| compound | symmetry | system | functional | remark | surface energy [J m⁻²] |
|---|---|---|---|---|---|
| orthorhombic Ag₂ZnGeS₄ | Pmn2₁ | (0 1 0) surface, film 13.9 angstroms in thickness | HSE03 | doubtful: it includes the strain energy of another functional's geometry | 0.2 |
| monoclinic ordered Mg₀.₅Cd₀.₅Te | C2/m | (0 1 0) surface, film 10.5 angstroms in thickness | hybrid DFT (HSE06) | doubtful: it includes the strain energy of another functional's geometry | 0.5 |
| rhombohedral Sc₂GeSe | R3̄m | (101̄0) surface, film 6.6 angstroms in thickness | PET-OMat-S (machine-learned potential) | - | 1.3 |
| tetragonal CrIr₅ | P4/mmm | (1 1 0) surface, film 3.8 angstroms in thickness | DFT (r2SCAN) | doubtful: the cells may be in different spin or electronic states, so their differences needn't come from the stated change | 3.2 |
| tetragonal Cu₂PSe₄ | I4̄2m | (1 0 1) surface, film 9.7 angstroms in thickness | SevenNet-l3i5 (machine-learned potential) | - | 0.1 |
| EuPd3 | Pm-3m | (111) surface, 4.7 Å film | DFT (r2SCAN) | doubtful: it includes the strain energy of another functional's geometry | 1.1 |
| trigonal In₂Al₂AsSb₃ | P3m1 | (112̄0) surface, film 8.8 angstroms in thickness | MACE-MPA-0 (machine-learned potential) | - | 0.4 |
| tetragonal LaY₂Cu | P4/mmm | (1 1 0) surface, film 7.4 angstroms in thickness | vdW-DF-C09 | doubtful: it includes the strain energy of another functional's geometry | 1.3 |
| tetragonal potassium tetrahydridoborate | - | (1 0 0) surface, film 7.0 angstroms in thickness | DFT (PBEsol) | - | 0.2 |
| monoclinic TiAgIn | C2/m | (1 0 0) surface, film 14.3 angstroms in thickness | DFT-LDA | doubtful: it includes the strain energy of another functional's geometry | 1.5 |
| orthorhombic FePd₅ | Cmmm | (0 1 0) surface, film 11.4 angstroms in thickness | hybrid DFT (HSE06) | doubtful: it includes the strain energy of another functional's geometry | 1.4 |
| MnRh2Ga | Fm-3m | (110) surface, 6.3 Å film | DFT (r2SCAN) | - | 1.9 |